When Cd4Te5Zn (R3m) is calculated with r2SCAN+rVV10, the net spin moment is 0.00 μB per atom. When Bi2BrO4Y (P4/mmm) is calculated with DD-r2SCANH with spin-orbit coupling, the DD-r2SCANH minimum direct gap minus fundamental gap is 0.56 eV.